{"compound": "Ta2O5", "space_group": "Cmmm", "system": "-1.5% uniaxial strain along [100]", "method": "PBE", "longest distance from Ta to its first shell of neighbours [Å]": 2.245, "mean transverse strain [%]": 0.452}
{"compound": "M'-type TaYO4", "system": "-2.25% biaxial strain in the (001) plane", "method": "PBEsol", "longest distance from Ta to its first shell of neighbours [Å]": 2.224, "strain normal to the (001) plane [%]": 1.583}